DFT results

Calculations on MgO:Be (rock salt, 6 Be_Mg in 16 f.u.) (most favorable arrangement found, P1 symmetry, no external stress) with r2SCAN+rVV10 (remark: not checked against measurements; the rock-salt cell is probably only metastable; the rock-salt cell is far from its ideal form) yield an effective coordination number of Mg of 4.5, a largest displacement of Mg from its ideal site of 0.91 Å and a largest displacement of O from its ideal site of 1.16 Å.
Calculations on non-polar orthorhombic (Pbcn) HfO2 with Mg on 3.12% of the cation sites and compensating vacancies on 1.56% of the O sites (clamped to the polar phase's (001) plane at -1% biaxial strain, in its own lowest orientation, one quasi-random Hf31MgO63 cell) with r2SCAN+rVV10 yield an effective coordination number of Mg of 4.9, a mean bond length of Mg of 2.033 Å, an effective coordination number of Hf of 5.8, a mean bond length of Hf of 2.078 Å, an effective coordination number of O of 2.9 and a mean bond length of O of 2.078 Å.
With r2SCAN+rVV10, we obtain for tetragonal P42/nmc Hf0.5Zr0.5O2 with Mg substituting 3.12% of the cation sites and charge-compensating vacancies on 1.56% of the O sites (lattice-matched to the polar phase's (111) plane under -3% biaxial strain, own minimum-energy orientation, cation disorder from a single Zr16Hf15MgO63 SQS) (remark: the tetragonal cell is distorted, and is tetragonal only on average) an effective coordination number of Mg of 4.5, a mean bond length of Mg of 2.040 Å, an effective coordination number of Hf of 6.3, a mean bond length of Hf of 2.113 Å, an effective coordination number of Zr of 6.4 and a mean bond length of Zr of 2.137 Å.
Calculations on tetragonal P42/nmc ZrO2 with Mg substituting 3.12% of the cation sites and charge-compensating vacancies on 1.56% of the O sites (lattice-matched to the polar phase's (111) plane under -1% biaxial strain, own minimum-energy orientation, cation disorder from a single Zr31MgO63 SQS) with r2SCAN+rVV10 yield an effective coordination number of Mg of 5.1, a mean bond length of Mg of 2.099 Å, an effective coordination number of Zr of 6.7, a mean bond length of Zr of 2.154 Å, an effective coordination number of O of 3.4 and a mean bond length of O of 2.152 Å.